With B2GP-PLYP-D3(BJ)//ωB97X-D3(BJ), we obtain for gas-phase NH₂⁺ formation via e⁻ + HfCl(NH₂)₂ → HfCl(NH₂) + NH₂⁺ + 2e⁻ (remark: not checked against measurements; the spin-orbit correction may lower a closed shell slightly too much) a 0 K thermochemical limit for the reaction of 15.51 eV.
Calculations on the reaction O-H* + AlMe3 → O-AlMe2* + CH4 (AlMe3 = trimethylaluminium) at a full inhibitor layer of bis(dimethylamino)dimethylsilane (bound by SiMe2(NMe2)2 + H* → SiC4H12N* + C2H7N; 2.1 per nm²), less one molecule per cell, on amorphous SiO2 with 4.1 OH per nm² (1.45 nm² cell) with r2SCAN+rVV10 (remark: not checked against measurements; one patch of a glass that a learned potential made; the reference layer relaxed to a lower form; the slab has a lower form) yield an apparent barrier (transition state vs. separated reactants) of -0.41 eV, an activation energy from the adsorbed state of 0.78 eV, an E_TS(inhibited) − E_TS(uninhibited), each at its best site of 0.51 eV, a ΔE, separated reactants → adsorbed products of -2.06 eV and a reaction energy to the fully separated products, referenced to the separated reactants of -1.87 eV.
With r2SCAN on r2SCAN+rVV10 geometries, we obtain for a free-standing (100) film of 8 cation layers cut from tetragonal (P42/nmc) HfO2 (indexed on a 3.6 × 3.6 × 5.2 Å cell, with 3 × (O added as a peroxide) on each face per 37 Å² cell) (remark: not checked against measurements; it may have no barrier to the lower form; only metastable) a γ_surf (mean of both faces, relative to the crystal and free O2 at 0 K) of 2.31 J/m², an E_rel w.r.t. monoclinic P21/c bulk and O₂(g) at 0 K of 809.7 meV per cation and a magnitude of the vacuum-level step across the film of 0.40 eV.
Calculations on the gas-phase dissociative ionization e⁻ + Si(SH)3 → Si(SH)2 + SH⁺ + 2 e⁻ with ωB97M-V//ωB97X-D3(BJ) (remark: not checked against measurements) yield a 0 K thermochemical limit for the reaction of 12.20 eV.